Computed values

With VASP (PBE+U), we obtain for Pd(100)|MgO|NiO|MgO an electronic work function φ of 3.39 eV, an ordering energy of 77.9 meV, a stress in the film of -19.2 N/m and an ideal work of separation of 0.684 J/m2.
With VASP (PBE), we obtain for Pd on Rh(100), at 570 K and 10 ML/s an adatom diffusion barrier on a flat terrace of 0.694 eV, a log10 of the island density in cm⁻² of 12.30, a bare area fraction of the seed at θ = 1 ML of 6.09 % and a fraction exchanged into the seed of 0.0 %.
Calculations on orthorhombic SiNI [Pca21] with HSE06 yield a theoretical lowest direct bandgap of 3.56 eV.
Calculations on hexagonal YPt2Sn [P63/mmc] with r2SCAN yield a ρ_calc of 12.31 g/cm3, a signed distance to the hull of all other phases (positive above) of -36 meV/atom, an energy of cohesion of 5.77 eV/atom and a DOS(E_F) of 0.44 per eV per atom.
Calculations on monoclinic NaLaSiSe4 [P21] with HSE06 yield a theoretical bandgap energy of 3.04 eV.
With r2SCAN, we obtain for SrCu5 [Cmcm] a signed distance to the hull of all other phases (positive above) of 40 meV/atom and a DOS(E_F) of 0.33 per eV per atom.
With rev-vdW-DF2, we obtain for trigonal PdO2 [P-3m1] an atomic volume of 11.5 Å³ per atom.
With VASP (mBJ), we obtain for Ga3InAs4 strained by +1% a radiative recombination constant B of 0.547 10⁻¹⁰ cm³/s, a log10(direct Auger coefficient C_n) of -30.23 cm⁶/s and a height of the lowest X or L valley of 0.471 eV.
With vdW-DF-cx, we obtain for the (001) surface of ThSn2O4 [I4/mmm] an IP of 5.02 eV.
With r2SCAN+rVV10, we obtain for cubic ZrZn [Pm-3m] (face: (1 0 0)) a weighted surface energy of the Wulff shape of 2.13 J/m2, a relative area of the most exposed facet family in the Wulff construction of 48 %, a flatness of the equilibrium crystal shape of 1, an elongation of the Wulff shape of 1, a particle sphericity from the Wulff construction of 0.98 and a formation energy E_f of 5 nm NPs of -0.028 eV/atom.
Calculations on tetragonal GdNiBC [P4/nmm] with r2SCAN, for its lowest face yield a surface energy γ of 1.37 J/m2 and a workfunction ϕ of 2.75 eV.
Calculations on trigonal BaInGeH [P3m1] with HSE06 yield a theoretical bandgap energy of 0.86 eV.
Calculations on MgPd2In2Sn [R3m] with r2SCAN yield an E_f of -0.51 eV/atom.
With r2SCAN+rVV10, we obtain for triclinic Cs3SbTe4 [P1] a theoretical lowest direct bandgap of 1.56 eV.
Calculations on tetragonal Ba2ZnO2Cl2 [I4/mmm] with the study of doping limits (r2SCAN, against HSE06's band edges) yield a p-type doping limit above the VBM of 0.32 eV and an E_C − E_F at the n-type doping limit of 1.12 eV.
With r2SCAN, we obtain for orthorhombic TcFeAl4 [F222] a net spin moment of 0.16 Bohr magnetons per atom.